r²SCAN gives cubic calcium oxide [Fm-3m, #225] (in shear on (001) along [110], other stresses relaxed) a normal strain εn across the shear plane at γ = 21% of 1.2 %, a normal strain εn across the shear plane at γ = 24.5% of 1.7 %, a normal strain εn across the shear plane at γ = 28% of 2.1 % and a normal strain εn across the shear plane at γ = 31.5% of 2.6 %.
DD-RSH-CAM predicts that a Mn dopant on an Al site (Mn_Al) in tetragonal ordered Ga0.5Al0.5Sb [P-4m2, #115] (an ordered alloy) (remark: this method missed its lab check) has a highest stable defect charge state of 0.00 e and a q_min (lowest stable charge state) of -1 e.
rev-vdW-DF2 on r²SCAN+rVV10 geometries predicts that one C atom on free-standing graphene with a single C vacancy whose 3 rim atoms are replaced by N (where it lands) has a total magnetization of 0.69 μB.
optB88-vdW//rev-vdW-DF2 predicts that Mo((CH3)3CN)2Cl2 adsorbed on Mo(110) precovered with 14.3 Zn per nm² (1.75 nm² cell) (remark: the same calculation in rev-vdW-DF2 missed its lab check on clean surfaces; an adsorbed state may be short-lived; it may split as it lands; the clean surface was searched harder than the layer) has an adsorption energy difference from the bare surface (positive if weaker) of 3.95 eV.
RPBE on rescaled r²SCAN geometries gives S trapped at a vacancy of Si in tetragonal molybdenum disilicide [I4/mmm, #139] (remark: not checked against measurements) a base-10 logarithm of the number of vacancies per host atom needed to bind half of the sulfur atoms at 100 °C of -90.0, a base-10 logarithm of the number of vacancies per host atom needed to bind half of the sulfur atoms at 400 °C of -49.9 and a base-10 logarithm of the number of vacancies per host atom needed to bind half of the sulfur atoms at 800 °C of -31.2.
HISS predicts that Cu on Ti's site in anatase TiO2 [I41/amd] (net spin 5 μB at charge +2 and 4 μB at charge +1) (remark: the same atoms are lower as another defect) has a ΔQ (+2/+1) of 2.51 amu^½ Å and a largest atomic displacement between the +2 and +1 charge states of 0.21 Å.
harmonic transition-state theory on r²SCAN+rVV10//rev-vdW-DF2 gives the reaction Ni(tmeda)Cl2* → Ni(tmeda)Cl* + Cl* on Al/Ni-terminated NiAl(110) precovered with 6.1 Cl per nm² (1.64 nm² cell, tmeda: tetramethylethylenediamine) (remark: the same calculation in rev-vdW-DF2 missed its lab check on clean surfaces' barriers; the barrier may be too high, as the path starts above the reactants' lowest state; the layer rearranges into a higher form than its reference, and a lower one may exist; the search may have missed a lower arrangement of the layer; any barrier to entering the layer is left out; no saddle was found on the path; may be too fast, as any rise to the separated fragments isn't counted; may be bound too weakly, as this method favours another spin) a log10(reaction probability per collision from the gas) at 300 °C, site blocking by the layer ignored of 0.0.
DD-r²SCAN gives the Ca–F complex (Ca_Hf–F_i) in monoclinic hafnium oxide (net spin 0 μB at charge -1 and 1 μB at charge -2) (remark: the same atoms are lower as another defect; a lower electronic state was found; it has rearranged away from the named sites; one charge is never the lowest (negative U); the host also self-traps holes; from an extrapolated curve; such barriers missed their lab check, and real ones can be far lower) a Marcus barrier for hole capture in charge state -2 of 0.03 eV.
PBEsol predicts that the band of the O-H stretch of weakly hydrogen-bonded OH bonded to Si (the lower in wavenumber of 2 such; 2 modes per cell) at the reacting site before the step O-H* + SiMe2(NMe2)2 → O-SiMe2(NMe2)* + HNMe2 on (101) surface of α-cristobalite SiO2 with 4.9 Q³ silanols/nm² (1.6 nm² cell) has an avg. bond length (stretching bonds) of 0.985 Å.
r²SCAN predicts that Ni in fcc Rh (at the Σ5 (001) twist GB) (1.38 solute atoms per nm²) (remark: this method missed its lab check) has a minimum segregation energy over all sites, relative to the most stable bulk Rh site (negative if bound) of -0.15 eV.
HISS + transition-state theory with a kT/h prefactor predicts that a regular O atom near the interface of SiO2 on Si0.5Ge0.5(001) strained to Si (0.1 Å into the Si0.5Ge0.5 from interface 2, total charge +1, reaction: H in a bond of the channel → H on the interface's O) (remark: one path at one site in one model; more than one step, with one saddle converged; not checked against measurements) has a log10(kf/s⁻¹) with zero-point energy correction at 125 °C of -8.4, a log10(kf/s⁻¹) with zero-point energy correction at 400 °C of 0.6, a log10 of the ZPE-corrected reverse rate constant in s⁻¹ at 125 °C of -6.7 and a log10 of the ZPE-corrected reverse rate constant in s⁻¹ at 400 °C of 1.5.
LAK on r²SCAN geometries predicts that a Ga atom (bonded to 4 O at 1.82 to 1.91 Å) in amorphous In-Ga oxide (In:Ga = 2:1) (defect-free, quenched sample 8) (remark: such values missed their lab check; a learned potential made the glass) has a ⁷¹Ga quadrupolar coupling constant C_Q of 17.4 MHz.
HSE06-D3(BJ)//r²SCAN+rVV10 gives the reaction Zr* + 4 F* + 2 H(Me2amd)(g) → Zr vacancy + ZrF2(Me2amd)2(g) + 2 HF(g) (Me2amd = N,N'-dimethylacetamidinate) at a top Zr atom (originally bonded to 6 F; already out on the surface, 6.4 Å from its lattice site) on fluorinated monoclinic ZrO2(-111), with 18.0 F per nm² (in a rebuilt form of the surface, 1.33 nm² cell) (remark: r2SCAN+rVV10 missed its lab check on which materials etch; the last uptake includes an O atom's return to its site; the surface has many rebuilt forms, and lower ones may exist; the surface is metastable, as it has a lower form) an overall reaction energy per atom removed of 3.16 eV.
r²SCAN molecular dynamics predicts that a recoiling N atom in disilicon dinitride oxide (sinoite structure, axes c < b < a, bonded to 3 Si, 200-atom cell at 0 K, kicked about 3° off the line of one of its bonds, towards that neighbour, 3° from pointing at a bonded neighbour, 167° from the c axis, on a line that passes 0.1 Å from the Si atom 1.7 Å ahead, one trajectory after a recoil of 74 eV) has a potential energy increase ΔU with respect to the ideal lattice after 2.48 fs of 31.64 eV, a potential energy increase ΔU with respect to the ideal lattice after 3.66 fs of 51.90 eV, a potential energy increase ΔU with respect to the ideal lattice after 5.24 fs of 16.99 eV, a potential energy increase ΔU with respect to the ideal lattice after 8.16 fs of 8.48 eV, a potential energy increase ΔU with respect to the ideal lattice after 11.78 fs of 14.27 eV and a potential energy increase ΔU with respect to the ideal lattice after 17.74 fs of 22.12 eV.
ωB97X-D3(BJ) gives gaseous Mo(CO)4(py)⁺ (doublet, cation of: tetracarbonyl(pyridine)molybdenum) a maximum C-Mo-N angle of 172 degrees.
PBEsol predicts that migration of the Sn interstitial in rock-salt magnesium oxide (path: the lowest for long-range travel, charge +4) (remark: not checked against measurements) has a diffusion barrier of 3.02 eV, an activation volume for migration (positive when the barrier increases with pressure) of 9.0 Å^3, a minimum ∂Em/∂ε_biax over orientations, (001) plane, tensile strain positive of -480 meV/%, a strain derivative of the migration barrier for biaxial strain in the (001) plane (tensile positive), maximum over orientations of 57 meV/%, a minimum strain derivative of the migration barrier over orientations, uniaxial stress along [110] (tensile strain positive) of -266 meV/% and a max. dE_m/dε over orientations (uniaxial stress ∥ [110], tensile ε > 0) of 35 meV/%.
LAK on r²SCAN geometries gives heavily germanium-doped GaSb (F-43m, 1.1×10²¹ dopant atoms/cm³ on 6.25% of the antimony sites) (periodic array of neutral dopants, at the undoped r2SCAN+rVV10 lattice, no spin-orbit coupling) (remark: not checked against measurements) a p/NA of 1.
r²SCAN gives N on O's site next to Y on Al's site in α-Al2O3 [R-3c] (charge +1) a net Bader charge of one aluminum atom located 2.2 Å from the centre of the defect of 2.49 e, a net Bader charge of one aluminum atom located 2.3 Å from the centre of the defect of 2.49 e, a net Bader charge of one oxygen atom located 2.4 Å from the centre of the defect of -1.63 e, a net Bader charge of one aluminum atom located 2.4 Å from the centre of the defect of 2.49 e, a net Bader charge of one oxygen atom located 2.5 Å from the centre of the defect of -1.62 e and a Bader charge of one O atom 2.6 Å from the defect center (lower value of the 2 types at that distance) of -1.66 e.
rev-vdW-DF2 predicts that a bilayer of ZrSSe (S-Zr-Se from the bottom) on ZrSe2 sliding from AbC AcB to AbC BaC stacking (sites lettered from the bottom, anions in capitals, strained to a common lattice) (remark: not checked against measurements; sensitive to the choice of valence shells) has an interlayer binding energy per unit area for the AbC BaC stacking of 18.25 meV Å⁻², an interlayer sliding energy barrier Eb from AbC BaC stacking order of 12.53 meV per unit cell, an energy barrier per unit area for interlayer sliding away from AbC BaC stacking of 1.035 meV Å⁻², an interlayer sliding energy barrier Eb from AbC AcB stacking order of 11.95 meV per unit cell and a maximum lateral shear stress between the layers, starting from AbC BaC stacking of 236 MPa.
ωB97M-V//r²SCAN+rVV10 gives the reaction Ga* + 3 F* + 3 Hacnac(g) → Ga vacancy + Ga(acnac)3(g) + 3 HF(g) (acnac = 4-iminopent-2-en-2-olate) at a top Ga atom (originally bonded to 5 F) on GaF3(01-12) at its fivefold site (2.01 nm² cell) (remark: r2SCAN+rVV10 missed its lab check on which materials etch) an overall reaction energy per atom removed of 3.69 eV.
r²SCAN predicts that a Ga atom (neighbours O at 1.82, 1.83, 1.84 and 1.88 Å; nearest metal Ga at 3.04 Å; 2.37 Å from the defect) at interstitial H (charge +1; as a hydroxyl; nearest metals Ga at 2.4 Å, In at 2.5 Å, Ga at 2.5 Å, Ga at 2.8 Å and Ga at 3.0 Å) in amorphous 2:3:1 indium-gallium-zinc oxide (remark: such values missed their lab check; a learned potential made the glass; includes a lasting rearrangement of the glass) has a ⁷¹Ga quadrupolar coupling constant C_Q of 12.8 MHz and a quadrupole asymmetry parameter η of 0.48.
PBE0-D3(BJ)//ωB97X-D3(BJ) gives the gas-phase insertion SiH(N(CH3)2)3 + SiCl2 → CH3N(CH3)Si(N(CH3)2)(SiHCl2)N(CH3)CH3 a ΔHr(T = 298 K) of -161.5 kJ mol⁻¹.
DD-r²SCAN + one-dimensional multiphonon theory with HSE06 coupling predicts that the Ca–P complex (Ca_Ga–P_N) in wurtzite gallium nitride (net spin 1 μB at charge 0 and 0 μB at charge -1) (remark: the pair isn't bound at some charges; from an extrapolated curve; other routes probably dominate; such values missed their lab check badly, and real capture can be far faster) has a hole capture cross section by direct multiphonon emission at 300 K for the defect in charge state -1 of 7e-19 cm².
r²SCAN predicts that an O atom (bonded to 3 In; 3.18 Å from the defect) at an O vacancy with one H 3.3 Å away (charge -1; as H on metal; the missing O was bonded to 3 In; the metals nearest to the vacant site are In at 1.4 Å, In at 1.9 Å, In at 2.3 Å, In at 3.1 Å and In at 3.8 Å) in amorphous In2O3 (remark: not checked against measurements; a learned potential made the glass; metals trap two of the electrons, and in HSE06 such forms are almost never as stable as charge +1; without the cell's charged background, about 0.2 eV higher per unit of positive charge; with the core hole its sign may differ) has an O 1s binding energy shift in the initial-state approximation, relative to the O mean in the pristine film of -0.06 eV and an initial-state ΔBE(O 1s) vs. the same atom without the defect of -0.06 eV.
r²SCAN gives an O atom (bonded to 1 In, 1 Ga and 2 Zn; 3.69 Å from the defect) at an O vacancy (charge +2; the missing O was bonded to 2 In, 1 Ga and 1 Zn; nearest metals Zn at 2.2 Å, In at 2.3 Å, In at 2.3 Å, Ga at 2.9 Å and Ga at 3.2 Å) in amorphous In-Ga-Zn oxide (In:Ga:Zn = 1:3:2) (remark: not checked against measurements; a learned potential made the glass; without the cell's charged background, about 0.2 eV higher per unit of positive charge; with the core hole its sign may differ) an O 1s binding energy shift in the initial-state approximation, relative to the O mean in the pristine film of 0.39 eV and an initial-state ΔBE(O 1s) vs. the same atom without the defect of 0.07 eV.
r²SCAN predicts that a Zn atom (bonded to 4 O; 3.97 Å from the defect) at an O vacancy holding one H (charge +1; as H on metal; the missing O was bonded to 4 Zn; nearest metals Zn at 1.9 Å, Zn at 1.9 Å, Zn at 2.1 Å, Zn at 2.6 Å and Zn at 3.2 Å) in amorphous In-Zn oxide (In:Zn = 1:5) (remark: such values missed their lab check; a learned potential made the glass) has a C_Q(⁶⁷Zn) of 20.5 MHz and a quadrupole asymmetry parameter η of 0.64.
HISS predicts that a Ga dangling bond with three N back-bonds and added OH near the SiO2 interface on the polar faces of GaN (0.6 Å into the GaN from interface 1, the Ga face, (0001), of GaN against SiO2) (remark: one site in one model; the site was built around H, so may be tight; a lower structure may be missing; the passivant also bonds to other atoms; not checked against measurements) has an energy of the passivation reaction with O2 and H2 molecules as atom reservoirs, Fermi level at the mid-gap of GaN, exothermic < 0 of -2.99 eV and a ΔEr of passivation by H2O releasing 1/2 H2 (ΔEr < 0 exothermic), EF = midgap of GaN of -0.23 eV.
r²SCAN ΔSCF gives Si on Zr's site next to a vacancy of O in monoclinic ZrO2 [P21/c] (charge 0, on the O site with 3 Zr at 2.05 to 2.16 Å, atom: Zr with 6 O at 2.02 to 2.18 Å, 2.2 Å from the defect) (remark: such values missed their lab check, which had only other elements) a ΔBE(Zr 3d) vs. defect-free bulk of 0.09 eV, an initial-state Zr 3d binding-energy shift with respect to the pristine crystal of 0.29 eV and a screening contribution to the Zr 3d binding-energy shift with respect to the pristine crystal of -0.20 eV.
harmonic transition-state theory on RPBE//rev-vdW-DF2 predicts that the reaction SiF3I* → SiF2I* + F* on Ni/Si-terminated NiSi(010) (axes b < a < c) (remark: the path may rise further; only an estimate, as no saddle converged) has a lg(k_rev/s⁻¹) at 300 °C, site-normalised, unit coverages of 1.5 and a log10 γ at 300 °C, γ = reaction probability per gas-surface collision of -10.6.
r²SCAN with HSE06 band edges predicts that a Ta dopant on an Al site (Ta_Al) in cubic ordered Ga0.875Al0.125As [F-43m, #216] (an ordered alloy) (remark: a charge may not be stable; a further charge may be stable) has a highest stable defect charge state of 2 e.
PBEsol predicts that the band of the N-H stretch of weakly hydrogen-bonded NH bonded to Hf and two Si (one mode per cell) at the reacting site after the step N-H* + Hf(NMe2)4 → N-Hf(NMe2)3* + HNMe2 on amorphous Si3N4 with surface NH2 (4.3 nm⁻²) and NH (4.3 nm⁻²) (1.2 nm² cell) (remark: not checked against measurements; one small patch, and a learned potential made the glass; the product may have lower forms) has an out-of-plane IR intensity per cell of 1.5 km/mol.
HSE06 predicts that a Si atom (bonded to 3 O at 1.63 to 1.67 Å and 1 Si at 2.37 Å; 1.4 Å from the defect's centre; 2.5 Å into the amorphous SiO2 from the interface) at an O vacancy (charge 0; 3.1 Å into the amorphous SiO2 from the interface) in a stack of a-Al2O3/a-SiO2 stack (remark: one small model of the interface) has a ground-state Si partial charge from intrinsic atomic orbitals of 1.36 e.